First-principles data

[LAK on r2SCAN geometries] amorphous InGaZnO4, Ga atom (bonded to 4 O at 1.80 to 1.88 Å) (the 2nd highest in coupling of 3 such), defect-free, quenched sample 3 (remark: such values missed their lab check; a learned potential made the glass): ⁷¹Ga quadrupole coupling constant (C_Q) = 16.6 MHz